Crystal, System, Theory, Remark, Segregation energy from a substitutional site in bulk Ru (negative if bound) [eV]
Ag at the (11-21)[1-100] symmetric tilt grain boundary in hcp Ru, "substituting for Ru 3.2 Å from the boundary plane, one solute atom per 0.84 nm²", r2SCAN meta-GGA, this method missed its lab check, -0.11